{"formula": "Tl2CdTe4", "sg": "I-4", "case": "(001) slab", "xc": "r2SCAN+rVV10", "surface energy σ [J m-2]": 0.3}